Computed values

crystal; system; functional; WBI of the Si–H bond to the leaving group; IAO-derived charge of the silicon center [e]; IAO charge q(H) of the leaving atom [e]; Wiberg bond index of the forming Si–O bond
transition state in the aqueous oxidation of the Si-H bond of SiH3-H by H2O2 with HCl; "3 further explicit waters, etchant at 1 mol/L, its parts already together, one-step oxidation; at this point: Si-O forms, H-O forms, Si-H breaks, O-O breaks and H transfer"; ωB97M-V/SMD//B3LYP-D4; 0.70; 0.73; -0.13; 0.37